free-standing (001) slab of polar orthorhombic (Pca21) Hf₀.₅Zr₀.₅O₂ with 6 cation layers, c as the polar axis, Hf layers alternating with Zr layers, 26 Å² surface cell with 1 H⁺ bound to the negative side and 1 OH⁻ to the positive side
functional: r2SCAN+rVV10
remark: not checked against measurements
ratio of mid-film to bulk polar displacement along the bulk polar direction: 109 %
absolute in-plane polar displacement of the cations with respect to the anions at mid-film: 0.006 angstrom
mid-film polar displacement δz (cations relative to anions, z toward the positive face): 0.316 angstrom

free-standing (010) slab of polar orthorhombic (Pca21) ZrO₂ with 4 cation layers, polar axis along c, clean surfaces
functional: r2SCAN+rVV10
remark: not checked against measurements
ratio of mid-film to bulk polar displacement along the bulk polar direction: 115 %
absolute in-plane polar displacement of the cations with respect to the anions at mid-film: 0.332 angstrom
out-of-plane polar displacement of cations relative to anions at the film centre (magnitude): 0.000 angstrom

free-standing (111) slab of polar orthorhombic (Pca21) HfO₂ with 5 cation layers, c-axis polarization, 45 Å² cell, 3 H₂O added to each surface, 1 H⁺ relocated from the positively poled to the negatively poled surface
functional: r2SCAN+rVV10
remark: not checked against measurements
ratio of mid-film to bulk polar displacement along the bulk polar direction: 101 %
absolute in-plane polar displacement of the cations with respect to the anions at mid-film: 0.229 angstrom
mid-film polar displacement δz (cations relative to anions, z toward the positive face): 0.179 angstrom